InGa3P3As (R3m), neutral vacant gallium site (site 1 of 3), 32-atom supercell, referenced to the pure elements | r²SCAN+rVV10 (remark: doubtful) | defect formation energy 2.52 eV
BaZnIn6 (P4/mmm), neutral In vacancy (next to 3 In and 2 Zn), 32-atom cell, from the pure elements | HSE06 (remark: doubtful: it includes the strain energy of another functional's geometry) | defect formation energy 0.60 eV
La2PdZn4Ga3 (P-4m2), neutral La vacancy, 30-atom cell, from the pure elements | rev-vdW-DF2 (remark: doubtful: it includes the strain energy of another functional's geometry) | defect formation energy 3.95 eV
CdO (I4/m), neutral Cd vacancy, 24-atom cell, Cd-rich | optB86b-vdW (remark: doubtful: it includes the strain energy of another functional's geometry) | defect formation energy 4.69 eV
Ga8P5As3 (R3m), neutral P vacancy (site 2 of 5), 48-atom cell, from the pure elements | r2SCAN | defect formation energy 3.92 eV
V2NiCu (P4/mmm), neutral vanadium-on-nickel antisite, 36-atom supercell, referenced to the pure elements | HSE06 (remark: doubtful: it includes the strain energy of another functional's geometry) | defect formation energy 1.06 eV
KSrRhH6 (F-43m), neutral Rh vacancy, 36-atom cell, from the pure elements | LDA (remark: doubtful: it includes the strain energy of another functional's geometry) | defect formation energy 4.67 eV
CaMg8Y3 (P3m1), neutral vacant yttrium site (next to 3 Ca, 12 Mg and 1 Y), 36-atom supercell, referenced to the pure elements | OFR2 (remark: doubtful: it includes the strain energy of another functional's geometry) | defect formation energy 1.55 eV
ordered W1.5Mo1.5Al (R32), neutral vacant molybdenum site, 32-atom supercell, referenced to the pure elements | OFR2 (remark: doubtful: it includes the strain energy of another functional's geometry) | defect formation energy 3.59 eV
Ag2SnSe3 (Fdd2), neutral vacant silver site (site 2 of 3), 24-atom supercell, referenced to the pure elements | r2SCAN | defect formation energy 0.78 eV
K2AlH5 (P4/mmm), neutral H vacancy (1-fold site), 32-atom cell, from the pure elements | PET-OMat-S (machine-learned potential) | defect formation energy 1.02 eV
ScPtPdNi (Pmmm), neutral Ni vacancy, 32-atom cell, from the pure elements | MACE-MPA-0 (machine-learned potential) | defect formation energy 1.12 eV
TaCoAl2 (P4/mmm), neutral aluminum-on-cobalt antisite, 32-atom supercell, referenced to the pure elements | PBEsol | defect formation energy 1.92 eV
ordered WSe0.5Te1.5 (P-3m1), neutral tungsten-on-tellurium antisite (site 1 of 3), 48-atom supercell, referenced to the pure elements | r²SCAN+rVV10 | defect formation energy 4.86 eV
ordered Si3.5Ge1.5C2 (R3), neutral vacant silicon site (next to 1 C), 42-atom supercell, referenced to the pure elements | revTPSS (remark: doubtful: it includes the strain energy of another functional's geometry) | defect formation energy 1.90 eV
Ge8SSe6Te (P1), neutral interstitial lithium atom, 32-atom supercell, referenced to the pure elements | PBEsol (remark: doubtful) | defect formation energy -0.04 eV
Ga2AlN2P (P6_3mc), neutral vacant nitrogen site (next to 1 Al and 3 Ga), 36-atom supercell, referenced to the pure elements | r2SCAN | defect formation energy 4.02 eV
InCoSb (F-43m), neutral In-on-Co antisite, 24-atom cell, from the pure elements | HSE06 (remark: doubtful: it includes the strain energy of another functional's geometry) | defect formation energy 0.59 eV
HfZrZn2 (P4/mmm), neutral C interstitial, 32-atom cell, from the pure elements | r²SCAN+SOC | defect formation energy 0.09 eV
CoNiAs (P-62m), neutral interstitial hydrogen atom, 27-atom supercell, referenced to the pure elements | r2SCAN | defect formation energy 0.63 eV
Ni2InTe (Pbcm), neutral tellurium-on-indium antisite, 32-atom supercell, referenced to the pure elements | PBEsol | defect formation energy -0.32 eV
Ba2Ag4Sn3Ge (P-4m2), neutral Ag-on-Sn antisite (4-fold site), 30-atom cell, from the pure elements | PET-MAD-S 1.6 (machine-learned potential) | defect formation energy 0.57 eV
RbTlClBr (P4/mmm), neutral chlorine-on-bromine antisite, 32-atom supercell, referenced to the pure elements | HSE06 (remark: doubtful: it includes the strain energy of another functional's geometry) | defect formation energy -0.32 eV
HfZrGe2 (R-3m), neutral Zr-on-Hf antisite, 28-atom cell, from the pure elements | LDA (remark: doubtful: it includes the strain energy of another functional's geometry) | defect formation energy -0.38 eV